compound & symmetry & system & theory & remark & result \\
\hline
Pt3SSe3Te2 & P3m1 & +0.5% (0001) biaxial strain & PBE+D3(BJ) & - & a-axis length 3.863 angstrom; unit-cell parameter c 14.52 angstrom; mass per unit volume 9.819 g/cm³; average distance from each atom to its closest neighbor 2.562 angstrom; shortest Te nearest-neighbour distance 2.625 angstrom; maximum distance from Te to its first-shell neighbors 2.635 angstrom \\
SnTi2NbO8 & Imm2 & - & PBE & - & enthalpy of formation -2.6 eV per atom \\
HgCd2F6 & P-3m1 & +1.5% (0001) biaxial strain & HSE06@PBE & - & theoretical direct band gap 3.972 eV \\
Al8NiLa2 & P4/mmm & - & PBE & - & average DOS within approximately ±0.4 eV of the Fermi level 0.402 states/eV per atom \\
Ga3Al2Sb3Bi2 & R3m & +2% (0001) biaxial strain, out-of-plane dimension fixed & PBEsol & - & energy relative to the unstrained structure 8.022 meV/atom; mean in-plane normal stress in the tension-positive convention 2.123 GPa \\
ordered Sc0.5In0.5N & R-3m & at a pressure of 6 GPa & GW (G₀W₀@PBE) & - & theoretical energy gap 2.9 eV \\
PbSn3O4 & - & sheet & PBEsol & doubtful & valence band maximum below the vacuum level 5.4 eV \\
K10N3I & P-6m2 & - & PW91 & without LO-TO splitting & top zone-centre optical mode 264 cm⁻¹ \\